DFT results

Formula  Symmetry  Case  Theory  Remark  Result
In3Ga2B2As7  R3m  -  r2SCAN  without LO-TO splitting  highest zone-center phonon 632 cm-1
Al5C3N  P6_3mc  uniaxially strained by +0.5% along [11-20]  r2SCAN  -  lowest optical phonon at the zone centre (negative if imaginary) 84.63 cm⁻¹; mean electronic relative permittivity 6.487; long-wavelength refractive index (mean over directions) 2.547